| Formula | Symmetry | System | Functional | Remark | Result |
|---|---|---|---|---|---|
| homogeneous gas reaction in which Pt(CH3)2 oxidatively adds CH3CH2I to afford Pt(C2H5)(CH3)2I | - | - | CCSD(T)//ωB97X-D3(BJ) | the same calculation in ωB97M-V missed its lab check on activation energies; backside and radical paths weren't searched; its basis overbinds saddles with such heavy atoms, so the barrier is probably too low | activation enthalpy at 298 K (from separated reactants, singlet path) -36.1 kJ/mol |
| amorphous Ga-Zn mixed oxide with a molar Ga-to-Zn ratio of 1:5 | - | O atom (bonded to 1 Ga and 2 Zn; 4.00 Å from the defect) at interstitial H (charge +1; as a hydroxyl; nearest metals Zn at 2.4 Å, Zn at 2.6 Å, Zn at 2.6 Å, Zn at 3.0 Å and Ga at 3.0 Å) | r2SCAN | not checked against measurements; a learned potential made the glass; without the cell's charged background, about 0.2 eV higher per unit of positive charge; with the core hole its sign may differ | initial-state O 1s binding-energy shift (relative to its element's mean in the defect-free film) -0.41 eV; initial-state O 1s binding-energy shift (relative to the same atom without the defect) 0.21 eV |
| SiHCl adsorbed on Co/Si-terminated CoSi2(110) | - | - | RPBE//rev-vdW-DF2 | the same calculation in rev-vdW-DF2 missed its lab check | formation energy (against SiH4(g), HCl(g) and H2(g)) -1.01 eV |
| HfSiO4 | I41/amd | C_{O} center | r2SCAN | the spin is unsure | local moment on the C atom (charge -1, in its PAW sphere) 0.36 μB |
| perovskite SrTiO3 with 1 Zr for Ti in 4 formula units | - | (001) film at 0% biaxial strain, space group P1, pseudocubic axes a ≤ b, single domain at 0 K and fixed strain | PBEsol | the same calculation in r2SCAN+rVV10 missed its lab check; for one orientation of the dopants; the cell is polar, so this may be a frozen ferroelectric's response; omits the quantum motion that keeps real SrTiO3 non-polar | mean static permittivity 71.7; static permittivity normal to the film 50.7; static permittivity along a 78.7; static permittivity along b 85.6; static permittivity along c 50.7 |
| saddle point for N migration into the Ta(110) surface | - | N coverage 1.6 atoms/nm², between the most stable surface site and the most stable subsurface site up to 2.15 Å deep | rev-vdW-DF2 | - | largest displacement of a host atom 0.45 Å; strain energy of the host lattice 0.92 eV |
| model SiOCH: methylated a-SiO2, 2.8 Si-CH3 nm⁻², 1.4 OH nm⁻² | - | reaction O-H* + Ru(EtCp)(dmpd) → O-Ru(EtCp)* + Hdmpd (Ru(EtCp)(dmpd) = (2,4-dimethylpentadienyl)(ethylcyclopentadienyl)ruthenium), 1.45 nm² surface unit cell, gas-phase pressure of 10 Pa | transition-state theory on optB88-vdW//r2SCAN+rVV10 | r2SCAN+rVV10 missed its lab check on sticking probabilities; one patch of a glass that a learned potential made; the product can fall back, so it assumes a further step that takes 1 s; the saddle may be that of another motion; the slab may have a lower form | log10 of the net rate per site in s⁻¹, ignoring competing reactions (150 °C) -4.8; log10 of the net rate per site in s⁻¹, ignoring competing reactions (250 °C) -3.6; log10 of the net rate per site in s⁻¹, ignoring competing reactions (350 °C) -2.7; log10 of the net rate per site in s⁻¹, ignoring competing reactions (450 °C) -2.4 |
| Cl/Si0.5Ge0.5(100)-(2×1) (two Cl per dimer, one on each atom) | - | reaction Cl* + Ge2H6 → H* + GeH2(GeH3)Cl, cell footprint 1.22 nm² | HSE06-D3(BJ)//r2SCAN+rVV10 | r2SCAN+rVV10 missed its lab check on barriers; a lower path may exist; a lower, reacted state exists; one random arrangement of the alloy | activation barrier (from the adsorbed state) 1.37 eV |
| amorphous Si3N4 surface with 4.3 NH2 nm⁻² and 4.3 NH nm⁻² | - | reaction [C2F3O2]* + Mo(CO)6 → [C2F3O2]Mo(CO)5* + CO at a full inhibitor layer of CF3COOH (bound by CF3COOH + NH2* → C2O2F3* + NH3; 3.4 per nm²), cell footprint 1.16 nm² | HSE06-D3(BJ)//r2SCAN+rVV10 | not checked against measurements; its edge-sharing tetrahedra may be unusually reactive; one patch of a glass that a learned potential made; the slab has a lower form | transition-state energy (relative to the separated reactants) 0.93 eV; activation barrier (from the adsorbed state) 1.41 eV; reaction energy (from the separated reactants to the adsorbed products) 0.70 eV; reaction energy (from the separated reactants to the separated products) 0.71 eV |
| amorphous WO3 with 4.1 OH per nm² (a model of tungsten's native oxide) | - | reaction Mo(C6H6)2 → Mo(C6H6)* + C6H6, 1.46 nm² cell, gas at 10 Pa | transition-state theory on HSE06-D3(BJ)//r2SCAN+rVV10 | r2SCAN+rVV10 missed its lab check on sticking probabilities; a lower path may exist; an electron probably moves on adsorption; an upper limit; from a constrained structure, not a true saddle; its electronic state is in doubt; may be too low, as electrons probably enter the slab's coarsely sampled conduction band; one patch of a glass that a learned potential made; the adsorbed molecule is an ion; with estimated vibrations | Arrhenius activation energy of the reaction from the adsorbed state (250 °C) 1.42 eV; log10 of the rate constant of the reaction from the adsorbed state in s⁻¹ (250 °C) -1.3 |
| C | Fd-3m | Ni_{C} center | DD-RSH-CAM | - | distance from the Ni atom to its nearest neighbour, C (charge +2) 1.76 Å; displacement of the Ni atom from the lattice site (charge +2) 0.03 Å; distance from the Ni atom to its nearest neighbour, C (charge +1) 1.75 Å; displacement of the Ni atom from the lattice site (charge +1) 0.08 Å; distance from the Ni atom to its nearest neighbour, C (charge 0) 1.76 Å; displacement of the Ni atom from the lattice site (charge 0) 0.04 Å |
| the gas-phase dissociative electron attachment e⁻ + HCOCl → HCO + Cl⁻ | - | - | CCSD(T)//ωB97X-D3(BJ) | not checked against measurements | thermochemical threshold energy at 0 K -0.04 eV |
| a-HfO2 | - | reaction Hf-O + H2O → Hf-OH + H-O of one molecule with one Hf-O bond, bond with min. E_TS among those tested | rev-vdW-DF2 on r2SCAN+rVV10 geometries | barely checked against measurements; a learned potential made the glass; probably about 0.2 eV too low, to judge by coupled cluster on molecules; the search is unsure in glasses with a metal; the molecule may have easier ways to react; the attacked bond doesn't fully break | activation barrier (from the molecule's lowest state beside the bond) 0.21 eV |
| the gas-phase dissociation WH2F⁻ → WHF + H⁻ | - | - | ωB97M-V//ωB97X-D3(BJ) | not checked against measurements | dissociation energy at 0 K 3.31 eV |
| loss of one F atom from adsorbed SiH3F to the Mo(321) surface, leaving SiH3* and F* | - | - | harmonic transition-state theory on rev-vdW-DF2 | this method missed its lab check on barriers; it probably has a faster way to split; only an estimate, as no saddle converged | log10 of the forward rate constant in s⁻¹ (200 °C) 5.7; log10 of the forward rate constant in s⁻¹ (300 °C) 6.9; log10 of the forward rate constant in s⁻¹ (400 °C) 7.8; log10 of the backward rate constant in s⁻¹ (300 °C, per site at unit coverages) -1.6; log10 of the reaction probability per collision from the gas (300 °C) 0.0 |
| ferroelectric LiTaO3 | R3c | Mo_{i} center, under the most favourable growth conditions for the dopant, Δμ_Mo = 0 eV relative to the elemental phase | r2SCAN with HSE06 band edges | a lower state may be missing; not checked against measurements | formation energy with Fermi level at valence band top (charge +1) -0.09 eV; formation energy with Fermi level at valence band top (charge 0) 4.17 eV |
| aqueous oxidation of the Si-Si bond of SiF-Si at a corner of a ten-atom cage cut from silicon and capped with H, as on a (111) face (a cluster model of silicon) by peracetic acid | - | stepwise oxidation mechanism, 3 additional explicit waters, etchant concentration 1 mol/L | B3LYP-D4/C-PCM | this method missed its lab check | Gibbs energy rise at 25 °C (between the two points that set ωB97M-V's barrier) 81.9 kJ/mol |
| Al2Lu | Fd-3m | randomly placed Al atoms on Lu sites, 5.9 per 100 lattice sites, or 18% of the Lu sites | PBEsol | - | root-mean-square displacement of the atoms from their lattice sites 0.07 Å; largest principal strain against the perfect crystal at equal volume (in any cell, uncertain by up to 2 points) 0.4 % |
| solution-phase reaction H2O + GeCl(OH)2(OGeH3) → GeH3(OH) + GeCl(OH)3 (solvent: water) | - | un-ionized molecules at 1 M in pure water, without explicit solvation | LC-ωPBE-D3(BJ)/SMD//B3LYP-D4 | checked against only a few measurements | Gibbs energy of reaction at 25 °C -0.6 kJ/mol |
| antipolar Pbca-ZrO2 with 6.25% of the host cations replaced by aluminum and 1.56% of the oxygen sites left vacant to compensate | - | ε_xx = ε_yy = +3% referred to the polar phase's (111) plane, this phase's own lowest-energy orientation, one SQS realization, Zr30Al2O63 | r2SCAN+rVV10 | - | effective coordination number of Al 4.0; mean bond length of Al 1.847 Å; effective coordination number of Zr 6.6; mean bond length of Zr 2.157 Å; effective coordination number of O 3.2; mean bond length of O 2.133 Å |
| H replacing O in the TiN(001) / a-Al2O3 / TiN(001) stack with 5.2 O atoms per nm² in excess | - | interface 1, 1.8 Å from the electrode's outermost plane, site bonded to 2 Al and 1 Ti, 8.6×10¹³ /cm² | r2SCAN | one site in one model; not checked against measurements | formation energy at the electrode's Fermi level (against H2 molecules and O2 molecules) 4.72 eV |
| OsSi | Pm-3m | random distribution of silicon vacancies, Si-site fraction 12%, overall site fraction 6.1/100 | PBEsol | - | density of states at the Fermi level 0.47 states/(eV atom) |
| bare α-Al2O3 (0001) substrate | - | N atom (in C4H12NSi; bonded to 2 C and Si, and to Al of the surface) of the adsorbed product of the step SiMe2(NMe2)2 → SiMe2(NMe2)* + NMe2*, areal coverage of 0.73 per square nanometer | r2SCAN ΔSCF on r2SCAN+rVV10 geometries | not checked against measurements; the product may have lower forms | core-level N 1s binding-energy shift (relative to N bonded to 2 C and Si in gaseous SiMe2(NMe2)2) 0.95 eV; initial-state part of the N 1s shift (relative to N bonded to 2 C and Si in gaseous SiMe2(NMe2)2) 1.97 eV; final-state (screening) part of the N 1s shift (relative to N bonded to 2 C and Si in gaseous SiMe2(NMe2)2) -1.02 eV |
| W-doped 180° (010) domain wall (W on the Hf site) in the polar orthorhombic Pca2_1 phase of HfO2 | - | tetragonal mode in phase across the wall, in-register polar layers, +2 charge state, defect position (0, 0, 0) in nonpolar parent cell units, one defect every 53 Å² of wall, non-crossing wall motion (O within its cation tetrahedron) | PBEsol on r2SCAN+rVV10 geometries | not checked against measurements | barrier for the same area of wall without the defect 0.234 eV |